Hf2Zr2Al3 [P6/mmm], +2% biaxial strain in the (0001) plane | HSE06 | DOS within ~0.2 eV of E<sub>F</sub> 0.277 states/eV per atom | total energy per atom referenced to zero strain 12.89 meV atom⁻¹ | average in-plane normal stress (+ tensile, − compressive) 4.988 GPa
BaCoNi3O8 [R-3m] | CHGNet 0.3.0 (machine-learned potential) | C<sub>44</sub> 8.24 GPa | Hill-averaged Poisson ratio 0.370 | isotropic aggregate V<sub>P</sub> 4.550 km s⁻¹ | transverse elastic wave velocity in the polycrystal 2.066 km s⁻¹ | Debye temperature (elastic) 291.1 K
CoNiAlSi<sub>2</sub> [P2/c, No. 13] | r²SCAN | heat of formation -0.48 eV per atom
TlSbSe<sub>2</sub> [R-3m, No. 166] | HSE06 (remark: doubtful: it includes the strain energy of another functional's geometry) | heat of formation -0.34 eV per atom
Ce3FeIn [Pm-3m] | PET-OMat-S (machine-learned potential) | polycrystalline shear modulus in the Voigt-Reuss-Hill approximation 18.96 GPa | Hill Young's modulus E<sub>H</sub> 51.19 GPa | C<sub>11</sub> 74.39 GPa | C<sub>12</sub> 47.99 GPa | C<sub>44</sub> 24.17 GPa | Hill-averaged Poisson ratio 0.350
LiRhCo<sub>2</sub>C [P4/mmm, No. 123] | rSCAN | net magnetization 0.65 Bohr magnetons per atom
Si<sub>2</sub>CGe [Cmm2, No. 35], +2% uniaxial strain parallel to [001] | r²SCAN | longest C bond length in the first coordination shell 2.072 Å | mean transverse strain ε<sub>trans</sub> -0.489 %
RbHg<sub>4</sub>P<sub>3</sub> [R-3m, No. 166] | GGA-PBEsol | DOS within ~0.2 eV of E<sub>F</sub> 0.154 states/eV per atom
Hf<sub>15</sub>Ru [Pm-3m, No. 221] | SG4 | DOS within ~0.4 eV of E<sub>F</sub> 1.373 states/eV per atom
C<sub>4</sub>H<sub>7</sub>I<sub>2</sub>NO<sub>2</sub> [Cc, No. 9] | DD-r²SCANH+SOC | calculated energy gap 4.73 eV
Y<sub>2</sub>RuZnC [P4/mmm, No. 123] | GGA-PBEsol | DOS within ~0.2 eV of E<sub>F</sub> 0.316 states/eV per atom | polycrystalline shear modulus in the Voigt-Reuss-Hill approximation 66.01 GPa | Hill Young's modulus E<sub>H</sub> 167.2 GPa | C<sub>11</sub> 231.3 GPa | C<sub>12</sub> 26.23 GPa | C<sub>13</sub> 48.80 GPa
CaLaYCu6 [P6/mmm] | PET-OMat-S (machine-learned potential) | bulk modulus K 64 GPa
WNiGa [Cmmm, No. 65] | r²SCAN | heat of formation 0.03 eV per atom
ordered SnSe<sub>0.5</sub>Te<sub>0.5</sub> [P4/mmm, No. 123], constrained to the Ge<sub>2</sub>SeTe lattice | r²SCAN | mean nearest-neighbour (NN) spacing 2.903 Å | ⟨d<sub>NN</sub>⟩ (Sn site, 6-fold coordination) 2.904 Å
Au<sub>2</sub>CdGeS<sub>4</sub> [I-42m, No. 121] | GGA-PBEsol (remark: without LO-TO splitting) | ω<sub>max</sub>(Γ) 346 cm-1
C<sub>12</sub>H<sub>14</sub>N<sub>4</sub>O<sub>6</sub>Zn [P-1, No. 2] | PET-OMAD-S+D3(BJ) (machine-learned potential) (remark: without LO-TO splitting) | ω<sub>max</sub>(Γ) 3137 cm-1